Simulation summary

Compound	Case	Functional	Result
saddle point for the gas-phase WF<sub>6</sub> + CH<sub>3</sub>SH → W(CH<sub>3</sub>S)F<sub>5</sub> + HF protonolysis reaction	singlet path	ωB97X-D3(BJ)	d(H–F) of the forming bond 1.13 Å; Mayer bond order of the developing hydrogen–fluorine bond 0.47
reactant complex of the gas-phase protolysis MoOF<sub>4</sub> + (CH<sub>3</sub>)<sub>3</sub>CNH<sub>2</sub> → MoO((CH<sub>3</sub>)<sub>3</sub>CNH)F<sub>3</sub> + HF	singlet	ωB97X-D3(BJ)	H–F distance (bond formed in the reaction) 2.57 Å; H-F MBO (bond formed on reaction) 0.00
reactant complex (RC) of the protolysis InFI<sub>2</sub>(g) + HI(g) → InI<sub>3</sub>(g) + HF(g)	singlet	ωB97X-D3(BJ)	H–F distance (bond formed in the reaction) 2.48 Å; H-F MBO (bond formed on reaction) 0.00
the reactant complex of the gas-phase protolysis MoOF4 + (CH3)2NNH2 → MoO(CH3N(CH3)NH)F3 + HF	singlet	ωB97X-D3(BJ)	H–F distance (bond formed in the reaction) 2.11 Å; H-F MBO (bond formed on reaction) 0.00